Crystal, Space group, Functional, D(E) averaged from about 0.2 eV below to about 0.2 eV above E_F [states/eV per atom], Largest local magnetic moment (spin contribution) [μB], Largest orbital moment magnitude on any atom [μB]
MoVS3Te, P3m1, rVV10+SOC, 0.272, 0.706, 0.007